DFT results

We ran DFT-r2SCAN on Y₂Ge₃S₃Br₃ [P-31m, trigonal] and found that its shear modulus is 8 GPa and its modulus of elasticity in tension is 21 GPa.

We ran DFT-PBEsol on the Rh-In-Sn compound RhInSn [F-43m, cubic] and found that its shear modulus is 34 GPa and its modulus of elasticity in tension is 91 GPa.

We ran DFT-r2SCAN on the Nb-W-Ir-Pt compound Nb₃WIr₂Pt₆ [Amm2, orthorhombic] and found that its shear modulus is 123 GPa and its modulus of elasticity in tension is 323 GPa.

When skippenite (Bi2TeSe2) [R-3m] is calculated with r2SCAN+D4, the shear modulus is 18 GPa and the modulus of elasticity in tension is 45 GPa.